First-principles data

AuAg4Zn4 (space group I4/mmm) / GGA-PBEsol / bulk modulus: 119 GPa
ZnSnSe2 (space group P3m1) / PET-OMAD-S (machine-learned potential) (remark: doubtful: it includes the strain energy of another functional's geometry) / formation energy: -0.4 eV per atom
IrSr2H5 (space group I4mm) / mTASK / hole mass (harmonic mean over directions): 1.195 m_e
Ge4SPoTe2 (space group Fmm2), +2.4% equibiaxial strain in (001), other strain components zero / GGA-PBEsol / energy relative to the unstrained cell: 10.17 meV/atom / mean in-plane stress, positive in tension: 2.589 GPa
Ti2CoPt2Si4 (space group P-3m1) / HSE06 / elastic constant C33: 208.8 GPa / elastic constant C44: 31.74 GPa / Poisson's ratio (Hill average): 0.391 / longitudinal speed of sound in a polycrystal: 5.402 km/s / transverse speed of sound in a polycrystal: 2.285 km/s / elastic Debye temperature: 309.1 K
Ga2ZnV (space group I-4m2) / GGA-PBEsol / lowest optical phonon at the zone centre (negative if imaginary): 120.8 cm⁻¹
PbCo2La2Ge3Si2 (space group Ima2) / MACE-MPA-0 (machine-learned potential) / shear modulus (Hill average): 41.53 GPa / Young's modulus (Hill average): 107.9 GPa / highest zone-centre vibration of the computed cell: 325.1 cm⁻¹ / energy relative to the C2 order: -11.62 meV/atom / Poisson's ratio (Hill average): 0.299 / longitudinal speed of sound in a polycrystal: 4.410 km/s
pyrochlore V2Lu2O7, under 6 GPa pressure / GGA-PBEsol (remark: doubtful: the average over energy may be far from the value at the Fermi level itself, and can even change the other way) / density of states within about 0.4 eV of the Fermi level: 0.475 states/eV per atom
rhombohedral MoLu6O12, [0001] axis strained uniaxially by -2% / PET-OMat-S+D3(BJ) (machine-learned potential) / volume: 12 Å³ per atom
Hf6PdSn (space group P3) / PET-OMAD-S (machine-learned potential) / formation energy: -0.3 eV per atom
FeB (space group P-6m2), [1-100] axis strained uniaxially by +1.5% / r²SCAN / density of states within about 0.2 eV of the Fermi level: 0.415 states/eV per atom / mean Fermi velocity: 3.860 10⁵ m/s / energy relative to the unstrained cell: 2.222 meV/atom / uniaxial stress, positive in tension: 5.877 GPa
Al10Ni2NbTaTi2 (space group I4/mmm) / r²SCAN / density of states within about 0.4 eV of the Fermi level: 0.638 states/eV per atom / spin polarisation near the Fermi level: 5.46 % / shear modulus (Hill average): 82.22 GPa / Young's modulus (Hill average): 204.3 GPa / elastic constant C11: 305.3 GPa / elastic constant C12: 24.27 GPa
Ni6MgAs4 (space group P-6m2) / BEEF-vdW / density of states within about 0.4 eV of the Fermi level: 0.607 states/eV per atom
AlCo2Ta2 (space group P4/mbm), +1.5% (001) biaxial strain / r²SCAN / volume: 14 Å³ per atom
PbBPO5 (space group P3_121), +1.2% (10-10) biaxial strain / PET-OMat-S (machine-learned potential) / energy relative to the unstrained cell: 1.919 meV/atom / mean in-plane stress, positive in tension: 2.057 GPa
Nb3IrPdIn3 (space group P-6) / SevenNet-l3i5 (machine-learned potential) / bulk modulus: 143 GPa
Mo5Nb2 (space group I4/mmm) / r²SCAN / density of states within about 0.2 eV of the Fermi level: 0.508 states/eV per atom / shear modulus (Hill average): 105.2 GPa / Young's modulus (Hill average): 275.9 GPa / elastic constant C11: 442.8 GPa / elastic constant C12: 148.3 GPa / elastic constant C13: 145.4 GPa
PdSrBr6 (space group R-3) / GGA-PBEsol / electron effective mass: 1.58 electron masses
Ta2HfC (space group Amm2) / BEEF-vdW / density of states within about 0.4 eV of the Fermi level: 0.458 states/eV per atom
C4H7BrINS2 (space group Cc), under 6 GPa pressure / rVV10 (remark: doubtful: the cell isn't fully relaxed) / lowest optical phonon at the zone centre (negative if imaginary): 52.40 cm⁻¹
B2AsBi (space group R3m), -1% uniaxial strain along [11-20] / r²SCAN / lattice constant a: 3.635 Å / lattice constant c: 35.78 Å / density: 7.478 g/cm³ / mean distance to the nearest neighbour: 2.153 Å / shortest distance from Bi to its first shell of neighbours: 2.269 Å / longest distance from Bi to its first shell of neighbours: 2.396 Å
NiPd3Co4 (space group Immm) / r²SCAN / density of states within about 0.2 eV of the Fermi level: 0.694 states/eV per atom / spin polarisation near the Fermi level: -70.14 % / largest spin moment on one atom: 2.078 μB
Ni2Co4WMo (space group Cmmm), -2.4% (010) biaxial strain / HSE06 / volume: 11 Å³ per atom
VTiZrN3 (space group P3m1), +1.6% (0001) biaxial strain / GGA-PBEsol / density of states within about 0.2 eV of the Fermi level: 0.530 states/eV per atom / energy relative to the unstrained cell: 7.264 meV/atom / mean in-plane stress, positive in tension: 7.226 GPa